Simulation summary

We ran HSE06 ΔSCF on a Hf atom (bonded to 7 O at 1.94 to 2.53 Å and 1 H at 2.01 Å; bonded to the added H; 1.5 Å into the orthorhombic Hf0.5Zr0.5O2 from the interface) at interstitial H (charge -1; 3.4 Å into the orthorhombic Hf0.5Zr0.5O2 from the interface) in a stack of o-Hf₀.₅Zr₀.₅O₂(100)/a-SiO₂ heterostructure (remark: atoms' shifts narrowly missed their lab check; one small model of the interface; the alloy is an ordered stand-in; the frozen core made Hf's shifts 21% too large in test molecules) and found that its core-level Hf 4f binding-energy shift (relative to the same atom without the defect) is -0.50 eV.
When the band of the symmetric C-H stretch of CH3 bonded to Si (3 modes per cell) at the reacting site after the step O-H* + SiMe3(NMe2) → O-SiMe3* + HNMe2 on Si(100)-(2×1), with one OH and one H on each dimer, and every OH on the same side of the row (1.2 nm² cell) is calculated with PBEsol (remark: not checked against measurements; the product may have lower forms), the infrared intensity (per cell, field normal to the surface) is 3.6 km/mol.
We ran r²SCAN on cation-codoped polar orthorhombic ZrO₂ containing Lu (3.12% of cation sites) and Ta (3.12% of cation sites) (stress-free, one quasi-random Zr30LuTaO64 cell, uniform polarization reversal with oxygen crossing the cation planes, through Pbcm) (remark: the same calculation in r2SCAN+rVV10 missed its lab check; real films switch at far lower fields) and found that its intrinsic coercive field from the path's steepest slope (forward) is 14.9 MV/cm and its intrinsic coercive field from the path's steepest slope (backward) is 15.0 MV/cm.
We ran RPBE on an N dangling bond (backed by two Si) near the interface of Si3N4 on Si(001) (1.6 Å into the amorphous Si3N4 from interface 1, total charge 0, reaction: N-H + H′2 → N-H′ + HH′) (remark: one path at one site in one model; more than one step, with one saddle converged; not checked against measurements) and found that its energy of the transition state relative to the neutral passivated site alone and H2 in the gas is 3.07 eV.
We ran PBEsol ΔSCF on HSE06 geometries on a Hf atom (bonded to 6 O at 2.08 to 2.76 Å and 1 Al at 3.09 Å; 2.1 Å from the defect's centre; 0.4 Å into the amorphous HfO2 from the interface) at an O vacancy (charge -2; 0.5 Å into the amorphous Al2O3 from the interface) in a stack of amorphous HfO2 on amorphous Al2O3 (remark: atoms' shifts narrowly missed their lab check; one small model of the interface; the frozen core made Hf's shifts 21% too large in test molecules) and found that its core-level Hf 4f binding-energy shift (relative to the same atom without the defect) is -1.64 eV, its initial-state part of the Hf 4f shift (relative to the same atom without the defect) is -0.96 eV and its final-state (screening) part of the Hf 4f shift (relative to the same atom without the defect) is -0.68 eV.
When the gas-phase dissociation AlMe(iBu) → Al(iBu) + CH3 is calculated with PBE0-D3(BJ)//ωB97X-D3(BJ) (remark: not checked against measurements), the bond dissociation energy at 0 K is 2.05 eV.
We ran LDA on zinc blende GaN with Gd on 8.33% of the cation sites (stress-free, one quasi-random Ga44Gd4N48 cell) (remark: not checked against measurements) and found that its lattice constant a is 4.521 Å.
We ran PBEsol on a single vacancy neighboring a substitutional Zn impurity in ruthenium metal (in the lowest form on its migration path) (remark: a rival form or path lies close; this method missed its lab check) and found that its lowest principal value of the elastic dipole (positive if it expands the crystal) is -9.3 eV, its middle principal value of the elastic dipole (positive if it expands the crystal) is -9.3 eV and its highest principal value of the elastic dipole (positive if it expands the crystal) is -5.4 eV.
We ran r2SCAN+rVV10 on the reaction Si-H + NH3 → Si-NH2 + H2 of one molecule with one Si-H bond in hydrogenated amorphous silicon nitride (SiN:H) with 20% H (modelled as Si44N62H26) (at one 1.49 Å bond picked for a low product, with the attacked Si bonded to 1 H and 3 N, and the leaving H to 1 Si, before the molecule comes) (remark: the glass is a bond-switching model) and found that its Bader charge of the attacked Si is 2.99 e and its Bader charge of the leaving H is -0.68 e.
We ran PBEsol on AuNa₂ (space group I4/mcm, No. 140) (r2SCAN structure) and found that its ballistic conductance per area (across the (001) plane) is 0.672 ×10¹⁵ S/m², its ballistic conductance per area (across the (100) plane) is 0.365 ×10¹⁵ S/m², its ballistic conductance per area (across the (110) plane) is 0.322 ×10¹⁵ S/m², its ballistic conductance per area (across the (101) plane) is 0.585 ×10¹⁵ S/m² and its ballistic conductance per area (across the (111) plane) is 0.540 ×10¹⁵ S/m².
We ran PW6B95-D3(BJ)//ωB97X-D3(BJ) on the encounter complex for gas-phase conversion of WF₆ and Al(CH₃)₂Cl into WClF₅ and Al(CH₃)₂F by ligand exchange (singlet) (remark: not checked against measurements) and found that its enthalpy at 298 K relative to the separated reactants is -23.0 kJ/mol.
When a 2-atom Mo cluster on fluorinated α-Al2O3(0001), with 15.3 bridging F per nm² (unreacted with the surface) is calculated with PBEsol (remark: the same calculation in r2SCAN+rVV10 missed its lab check), the energy of the heaped or upright form less the flat-lying form is 0.00 eV.